Simulation summary

| crystal | symmetry | system | theory | remark | result | experiment |
|---|---|---|---|---|---|---|
| Hg2PdK2 | Cmce, no. 64 | (010) facet | r²SCAN+rVV10 | - | electron work function 2.0 eV | - |
| CuPt-type GaInAs2 | - | - | r²SCAN+rVV10 | - | theoretical VBM–CBM gap 0.1 eV | Ga0.5In0.5As (alloy, F-43m): band gap 0.81 eV |
| LiNaRb6Si8 | P213, no. 198 | NM calculation | r²SCAN+rVV10 | - | bulk modulus B_0 19 GPa | - |
| Ti4InN5 | P-31m, no. 162 | - | r2SCAN | - | volume per atom 11 Å3/atom | - |
| Mg15Cs2H32 | C2/m, no. 12 | - | r²SCAN+rVV10 | - | crystallographic density D_x 1.94 g cm⁻³; energy above the lowest-energy combination of other phases 27 meV atom⁻¹; cohesive energy E_c 2.38 eV per atom | - |
| CoAuO2 | P63/mmc | (20-21) surface, no spin | r²SCAN+U | may be polar | surface energy γ 1.5 J m-2 | - |
| Mg3SeS2 | Immm, no. 71 | - | r²SCAN+rVV10 | - | volume per atom 18 Å3/atom | - |
| Ni3Co3Ti2 | Pmmm, no. 47 | - | r2SCAN | - | net magnetization 0.3 μB/atom | - |
| Sn4Y18Rb3Se17 | C2/m, no. 12 | - | PBEsol | - | theoretical VBM–CBM gap 0.0 eV | - |
| MoLa15O16Se3S8Cl | Pm, no. 6 | - | HSE06 | - | theoretical VBM–CBM gap 1.7 eV | - |
| silver oxalate | P21/c, no. 14 | - | HSE06 | - | theoretical smallest direct band-gap energy E_g,dir 4.02 eV; theoretical electronic band gap E_g with SOC included 3.94 eV | - |
| AlMn4B4 | Immm, no. 71 | - | r2SCAN | - | formation energy per atom -0.4 eV per atom | - |